According to r²SCAN with the coupling to phonons, L12 TiAl<sub>3</sub> (Pm-3m, no. 221) has an electronic heat capacity coefficient calculated with r2SCAN, after any correction for spin-orbit interaction of 6.54 mJ/(mol K²).

According to r²SCAN with the coupling to phonons, orthorhombic Al1 Nb1 Ti2 (Cmcm, no. 63) has an electronic heat capacity coefficient calculated with r2SCAN, after any correction for spin-orbit interaction of 9.23 mJ/(mol K²).

According to Eliashberg theory (on r²SCAN's linear response, with PBEsol's spin-orbit correction), monoclinic Hf5 N2 Zr2 (C2/m, no. 12) has an electronic heat capacity coefficient calculated with r2SCAN, after any correction for spin-orbit interaction of 34.47 mJ/(mol K²), a T<sub>c</sub> (anisotropic Eliashberg, r2SCAN, any SOC correction included) of 6.1 K, an electron-phonon interaction constant λ of 0.81, an isotropic Eliashberg T<sub>c</sub> (r2SCAN, SOC-corrected where applicable) of 5.7 K, a relative spread of the superconducting gap over the Fermi surface (r2SCAN, with any SOC correction) of 38 % and a clean-limit λ<sub>L</sub> (r2SCAN, SOC-corrected where applicable) of 112 nm.

At the r²SCAN with the coupling to phonons level, orthorhombic In3 Mg2 Y1 (Pmmm, no. 47) (spin-orbit: if heavy) shows an electronic heat capacity coefficient calculated with r2SCAN, after any correction for spin-orbit interaction of 10.69 mJ/(mol K²).